Formula & Symmetry & Method & Result \\
\hline
LaNiCuGaSn & P4/nmm & DFT-r2SCAN & colour CIELAB (L*) 74; colour CIELAB (a*) 2; colour CIELAB (b*) 3; colour CIELAB (C*) 4 \\
Sr2YSnO6 & P21/c & DFT-HSE06 & calculated least direct gap 0.20 eV \\
Ni2PaRuO8 & Cmmm & r2SCAN+U & formation energy -1.84 eV/atom \\
Sc3MoO7 & C2221 & r2SCAN+U & site moments (Mo) 0.51 μB \\
Li2FeV(PO4)2F2 & P-1 & r2SCAN+U shifted to the HSE06 gap & refractive index at long wavelengths 1.73; electronic permittivity 3.00; refractive index at 589 nm 1.78; birefringence at long wavelengths 0.085; birefringence at 589 nm 0.095; Abbe number 15 \\
TlMoHBr6 & C2 & r2SCAN+U+rVV10 & sizes of spin moments (with spin-orbit coupling, Tl) 0.19 μB; sizes of spin moments (with spin-orbit coupling, Mo) 2.20 μB \\
Zr7Bi4 & C2/m & DFT-r2SCAN & states at Fermi level with spin-orbit coupling 0.57 per eV per atom \\
gamma-LiFeO2 & I41/amd & r2SCAN+U & magnetic moment 0.00 μB/atom \\